DFT results

indium interstitial close to the amorphous HfO2/amorphous In3GaZn2O8 interface, d = 0.7 Å from interface 1 into the a-In3GaZn2O8, bonded to 5 O (charge +3), bonded to 1 Hf, 3 O and 1 Zn (charge +1) | TASK (remark: one site in one model; shallow levels aren't counted) | thermodynamically stable charge state with EF at the valence band maximum of amorphous In3GaZn2O8: 3 e | stable charge state at the CBM of amorphous In3GaZn2O8: 1 e